DFT results

According to DFT (PBE), a sheet of Ta2Se3S has a lattice constant a of 3.435 Å, a lattice constant b of 5.973 Å, a mean distance to the nearest neighbour of 2.539 Å and a height between the outermost atoms of 3.416 Å. According to DFT (PBEsol), MgGeN2 (P21/c) (-2% biaxial strain parallel to (010)) has a lattice constant a of 5.428 Å, a lattice constant b of 6.663 Å, a lattice constant c of 5.431 Å, a density of 4.228 g/cm³, a mean distance to the nearest neighbour of 1.906 Å and a shortest distance from N to its first shell of neighbours of 1.863 Å. When unstrained MgGeN2 (Pna21) is measured, the density is 4.41 g/cm³ (X-ray density, X-ray powder diffraction). At the DFT (PBE) level, Al2NP (P3m1) shows a lattice constant a of 3.487 Å, a lattice constant c of 5.791 Å, a density of 2.694 g/cm³, a mean distance to the nearest neighbour of 2.037 Å, a shortest distance from Al to its first shell of neighbours of 1.909 Å and a longest distance from Al to its first shell of neighbours of 2.072 Å. According to r2SCAN meta-GGA, LaScO3 (P3m1) has a lattice constant a of 3.697 Å, a lattice constant c of 5.865 Å, a density of 5.545 g/cm³, a mean distance to the nearest neighbour of 2.195 Å, a shortest distance from Sc to its first shell of neighbours of 2.001 Å and a longest distance from Sc to its first shell of neighbours of 2.145 Å. When LaScO3 (perovskite, Pnma) is measured, the density is 5.786 g/cm³ (from unit-cell volume). According to DFT (PBEsol), delta-HfN has a lattice constant a of 4.502 Å, a density of 14.02 g/cm³ and a mean distance to the nearest neighbour of 2.251 Å. As measured, it has a = 4.525 Å (rock-salt) and a density of 14 g/cm³ (theoretical density). According to r2SCAN meta-GGA, ordered Sc0.8In0.2N (Immm) (+2.4% strain applied along the [001] axis) has a lattice constant a of 3.212 Å, a lattice constant b of 4.510 Å, a lattice constant c of 16.41 Å, a density of 5.095 g/cm³, a mean distance to the nearest neighbour of 2.249 Å and a shortest distance from N to its first shell of neighbours of 2.239 Å. At the DFT (PBEsol) level, SnGe3Si2N8 (Pm) shows a lattice constant a of 8.026 Å, a lattice constant b of 3.077 Å, a lattice constant c of 8.060 Å, a density of 4.837 g/cm³, a mean distance to the nearest neighbour of 1.798 Å and a β of the conventional cell of 119.5 °. At the PBE+U level, RbMnVF6 (Imma) shows a lattice constant a of 7.512 Å, a lattice constant b of 7.690 Å and a lattice constant c of 10.73 Å. At the DFT (PBEsol) level, ordered CdS0.5Se0.5 (P3m1) (+1.5% biaxial strain parallel to (11-20)) shows a lattice constant a of 4.246 Å, a lattice constant c of 6.986 Å, a density of 5.194 g/cm³, a mean distance to the nearest neighbour of 2.566 Å, a shortest distance from S to its first shell of neighbours of 2.542 Å and a longest distance from S to its first shell of neighbours of 2.568 Å. According to PBE+D3(BJ), In3GaTe2Se2 (P3m1) (+0.5% biaxial strain parallel to (0001)) has a lattice constant a of 4.130 Å, a lattice constant c of 16.68 Å, a density of 5.576 g/cm³, a mean distance to the nearest neighbour of 2.696 Å, a shortest distance from Ga to its first shell of neighbours of 2.619 Å and a longest distance from Ga to its first shell of neighbours of 2.699 Å. At the PBE+U level, Co2WMoO8 (C2/m) shows a lattice constant a of 10.30 Å, a lattice constant b of 9.349 Å, a lattice constant c of 7.249 Å and a β of the conventional cell of 107.8 °. At the DFT (PBE) level, GeSi5C5Sn (P3) shows a lattice constant a of 5.709 Å, a lattice constant c of 5.451 Å, a density of 4.229 g/cm³ and a mean distance to the nearest neighbour of 1.974 Å.